Computed values

1. isolated neutral Ne–Cs atom pair, pair energy minus the sum of the isolated-atom energies, lowest state found: scalar-relativistic MP2 (remark: not checked against measurements) interatomic potential energy U(r) at r = 1.2 Å 42.74 eV, interatomic potential energy U(r) at r = 1.3 Å 30.04 eV, interatomic potential energy U(r) at r = 1.4 Å 21.55 eV, interatomic potential energy U(r) at r = 1.5 Å 15.59 eV, interatomic potential energy U(r) at r = 1.6 Å 11.26 eV, interatomic potential energy U(r) at r = 1.8 Å 5.759 eV
2. TiN(100) (clean surface), Cl atom (bonded to Si) of intact adsorbed Si2Cl6, surface coverage 0.86 nm⁻²: r2SCAN ΔSCF on r2SCAN+rVV10 geometries (remark: not checked against measurements; partly dissociated, with a bond stretched by over 18%; a charge-transfer final state, so the main line may lie higher) Cl 2p3/2 binding energy shift relative to Cl bonded to Si in gas-phase Si2Cl6 (work function of the adsorbate-free surface added) -4.22 eV, core-hole screening part of the Cl 2p3/2 CLS relative to Cl bonded to Si in an isolated Si2Cl6 molecule, with the pre-adsorption surface work function added to the binding energy -1.86 eV
3. amorphous Al2O3 with 7.2 OH per nm², reaction MoF6 → MoF5* + F* at a full inhibitor layer of butylphosphonic acid (bound by BuPO3H2 + OH* → PC4H10O3* + H2O; 5.4 per nm²), 1.11 nm² cell: rev-vdW-DF2//r2SCAN+rVV10 (remark: not checked against measurements; from a constrained structure, not a true saddle; one patch of a glass that a learned potential made; the reference layer relaxed to a lower form; the slab has a lower form) TS energy relative to separated reactants 5.71 eV, activation barrier from the adsorbed state 6.01 eV, ΔE‡ shift of the TS level by the inhibitor (inhibited − uninhibited, best site on each) 7.15 eV
4. the hcp Ti(0001) / hcp Ru(0001) junction, the lowest in energy of 3 small samples, listed from the bottom up, matched at 13:16 surface cells, strained by up to 1.1%, each crystal's close-packed rows turned from the last one's by 14°, with about 25% of the atoms exchanged at random between the two interfacial planes: RPBE (remark: the same calculation in r2SCAN missed its lab check; the mixing is imposed, and needn't be stable) work of adhesion between Ti (bottom) and Ru (top), including the demixing energy 4.82 J/m²
5. OH-terminated α-cristobalite SiO2(101) bearing 4.9 single Si–OH groups per square nanometer, N atom (in C6H15HfN2; bonded to 2 C and Hf) of the adsorbed product of the step O-Hf(NEtMe)3* → O-Hf(NEtMe)(NMeCHMe)* + HNEtMe (earlier: Hf(NEtMe)4 binds at O-H and loses NEtMe as HNEtMe), surface coverage 0.61 nm⁻²: r2SCAN on r2SCAN+rVV10 geometries (remark: the product may have lower forms) ground-state Bader charge of N -1.29 e, Bader atomic charge q(N) in the core-hole final state, hole charge counted -1.19 e, adsorbate Bader electron gain in the core-hole state (overstates charge transfer) 0.15
6. clean Si(001)-2×1, with its top two layers of Ge, reaction Si2H6(g) → Si2H5* + H* (dissociative adsorption) at the two atoms of one dimer (bare Ge and bare Ge), 2.36 nm² cell: r2SCAN+rVV10 zero-point energy correction to the activation energy from the adsorbed state -0.04 eV, change in the transition-state energy on including ZPE, versus separated reactants -0.03 eV, change in zero-point energy on adsorption, before reaction 0.01 eV, change in zero-point energy from the separated reactants to the product 0.01 eV
7. the first transition state in the aqueous cleavage of the Ga-O bond of Ga(OH)2(H2O)-OZn(OH)(H2O)2 (a cluster model of an oxide of In, Ga, Zn or Sn, such as IGZO or ITO) by HF2⁻, 3 further explicit waters, etchant at 1 mol/L, a path on which the metal first binds the new group; at this point: Ga-F forms: B3LYP-D4/C-PCM distance between the central Ga and the leaving O 1.904 Å, imaginary frequency magnitude 91 1/cm, Ga-F distance (forming bond) 2.592 Å, angle of the bond being formed to the leaving-group bond 80 °
8. Au (gold) (Fm-3m): DFT (PBEsol) lattice parameter along the a axis 4.083 Å [measured: a = 4.079 Å (298 K)]
9. interstitially incorporated Ru in H-containing amorphous SiBCN (8% H), -1 charge state, Fermi level at the middle of the gap, averaged over supercells using the most stable site in each: DD-PBE0 on r2SCAN geometries (remark: not checked against measurements; the glass is a bond-switching model; the guest binds to a flaw of the glass in some cells; the glass settled further in some cells) insertion energy relative to an isolated Ru atom -3.83 eV
10. single Sr adatom on a free-standing pristine 1T-PtS2 monolayer, at its most stable site: r2SCAN+rVV10 atom–sheet distance, measured from the sheet's mid-plane 2.95 Å, Bader effective charge of Sr, positive for electron loss 1.55 e, Hirshfeld spin population of Sr, N↑ − N↓ 0.00 μB, total spin moment M_tot 0 μB, nearest-neighbour Sr–S distance 2.75 Å, nearest-neighbour Sr–Pt distance 3.03 Å
11. amorphous In-Ga-Zn oxide (In:Ga:Zn = 1:3:2), Ga atom (neighbours O at 1.82, 1.85, 1.94 and 1.94 Å; nearest metal Zn at 2.94 Å; 7.2 Å from the defect) at an O vacancy (charge +1; the missing O was bonded to 2 Ga and 1 Zn; nearest metals Zn at 2.0 Å, Ga at 2.3 Å, Ga at 2.4 Å, Ga at 3.0 Å and In at 3.4 Å): r2SCAN meta-GGA (remark: a learned potential made the glass; this form is never the stable one in HSE06) spin-up minus spin-down s-electron count in the atomic PAW sphere 0.003 electrons, spin-up minus spin-down p occupancy of the atom's PAW sphere 0.002 electrons, local d spin magnetization in the PAW sphere 0.001 electrons
12. amorphous In-Ga oxide (In:Ga = 1:2), Ga atom (bonded to 5 O; to 6 O without the defect; 3.62 Å from the defect) at interstitial H (charge -1; as a hydroxyl; nearest metals Ga at 2.4 Å, In at 2.5 Å, In at 2.8 Å, Ga at 2.9 Å and Ga at 3.0 Å): r2SCAN meta-GGA (remark: such values missed their lab check; a learned potential made the glass; it may ionize in a larger cell; metals trap two of the electrons, and in HSE06 such forms are almost never as stable as charge +1) ⁷¹Ga quadrupolar coupling constant C_Q -29.8 MHz, electric field gradient asymmetry parameter 0.75
13. SiF2 adsorbed on Si(100)-(2×1), with one H on each dimer atom, coverage 0.85 per nm², reacted: its Si on 2 Si, inserted into a surface bond, and in the surface 1 Si-Si bond opened: HSE06-D3//r2SCAN+rVV10 (remark: not checked against measurements; other products may be lower) adsorption energy with surface reaction, referenced to the gas-phase molecule (exothermic negative) -1.97 eV
14. isolated neutral Se–W atom pair, pair energy minus the sum of the isolated-atom energies, lowest state found: scalar-relativistic MP2 (remark: not checked against measurements; lacks spin-orbit coupling, which matters here) interatomic potential energy U(r) at r = 1 Å 192.2 eV, interatomic potential energy U(r) at r = 1.1 Å 121.5 eV, interatomic potential energy U(r) at r = 1.2 Å 78.15 eV, interatomic potential energy U(r) at r = 1.3 Å 49.26 eV, interatomic potential energy U(r) at r = 1.4 Å 29.48 eV, interatomic potential energy U(r) at r = 1.5 Å 16.58 eV
15. 4H-SiC (P63mc) with Al on 6.25% of the C sites (3.0×10²¹ cm⁻³), periodic array of neutral dopants, site beside 4 Si (hexagonal), at the undoped r2SCAN lattice, site symmetry 3m, no spin-orbit coupling: LAK on r2SCAN geometries (remark: not checked against measurements; another form is close in energy, and other methods may prefer it) shift of the valence band maximum on doping, referenced to the host atomic cores -0.273 eV, spectral weight retained by the valence band edge 70 %, Al contribution to the valence band maximum 0.3 %, exchange splitting of the valence band maximum (minority minus majority spin) 0.008 eV
16. gas-phase dissociative ionization e⁻ + BH(OtBu) → B(OtBu)⁺ (as loosely held pieces) + H + 2 e⁻: ωB97M-V//ωB97X-D3(BJ) (remark: not checked against measurements) thermochemical threshold E_th(0 K) 10.43 eV
17. alpha-Ga2O3 (R-3c), Ta on Ga's site: r2SCAN with HSE06 band edges (remark: a further charge may be stable) maximum stable charge state 2 e, lowest thermodynamically stable charge state 0.00 e
18. rhombohedral InGaZnO4 (R3m) with Sc substituting for 25% of the Ga (3.1×10²¹ dopants per cm³), periodically doped crystal, Ga and Zn segregated by layer, neutral dopants, cell held at the pristine r2SCAN size and shape, no spin-orbit interaction: r2SCAN meta-GGA (remark: not checked against measurements) free-carrier-to-dopant ratio n_free/N_dop (carriers in host bands) 0.00
19. gaseous PHMe2, name: dimethylphosphine: PBE0-D3(BJ)//ωB97X-D3(BJ) vertical ionisation energy (VIE) 8.86 eV
20. the gas-phase reaction GeH3(SH) → GeH2 + H2S: transition-state theory on CCSD(T)//PBE0-D3(BJ) (remark: not checked against measurements) log10 of the high-pressure-limit rate constant in s⁻¹ at 200 °C -9.1, log10 of the high-pressure-limit rate constant in s⁻¹ at 300 °C -5.1, log10 of the high-pressure-limit rate constant in s⁻¹ at 400 °C -2.3
21. H-decorated •Ge≡Ge_3 center in the near-interface region of an Al2O3/Ge(001) stack, 0.3 Å deep in Ge, interface 1, top Al2O3/Ge(001) interface: r2SCAN meta-GGA (remark: one site in one model; this method missed its lab check) length of the Ge-H bond, charge 0 1.518 Å, harmonic Ge-H stretch frequency at charge 0 2140 1/cm, anharmonic germanium-hydrogen stretching wavenumber, charge 0 2062 1/cm, harmonic Ge-D stretching-mode wavenumber in the 0 charge state 1524 1/cm, anharmonically corrected Ge-D stretch wavenumber for charge state 0 1484 1/cm
22. amorphous HfO2 film surface with an areal OH density of 6.7/nm², reaction O-H* + HfCl4 → O-HfCl3* + HCl at a full inhibitor layer of butylamine (bound by BuNH2 + OH* → C4H10N* + H2O; 4.2 per nm²), 1.19 nm² periodic slab model: ωB97M-V//r2SCAN+rVV10 (remark: not checked against measurements; from a constrained structure, not a true saddle; one patch of a glass that a learned potential made; the top may be a constrained point on the way into the layer) TS energy relative to separated reactants -0.51 eV, ΔE‡ shift of the TS level by the inhibitor (inhibited − uninhibited, best site on each) 1.10 eV
23. amorphous In-Zn oxide (In:Zn = 1:1), In atom (bonded to 7 O; to 6 O without the defect; 2.81 Å from the defect) at interstitial H (charge -1; as a hydroxyl; nearest metals Zn at 2.4 Å, Zn at 2.5 Å, In at 2.5 Å, In at 2.6 Å and In at 2.7 Å): LAK on r2SCAN geometries (remark: such values missed their lab check, which had only other elements; a learned potential made the glass; it may ionize in a larger cell; metals trap two of the electrons, and in HSE06 such forms are almost never as stable as charge +1; includes a lasting rearrangement of the glass) ¹¹⁵In NQCC (C_Q) -126 MHz
24. amorphous In-Ga-Zn oxide (In:Ga:Zn = 1:3:6), metal with a share of the trapped electrons at an O vacancy holding one H (charge -1; with two electrons trapped on metals): r2SCAN ΔSCF (remark: not checked against measurements; a learned potential made the glass; without the cell's charged background, about 0.2 eV higher per unit of positive charge; most sites may ionize in a larger cell; some sites include a lasting rearrangement of the glass; most sites are probably less stable than at charge +1) average Zn 2p binding energy shift for 9 sites occupied by Zn, with respect to the Zn average in the defect-free film -0.12 eV, lowest shift in Zn 2p core-electron binding energy (ΔCEBE) among 9 zinc sites, measured from the zinc mean in the defect-free film -0.75 eV, Zn 2p chemical shift with respect to the average Zn 2p binding energy in the defect-free film, highest of 9 sites where that atom is zinc 0.38 eV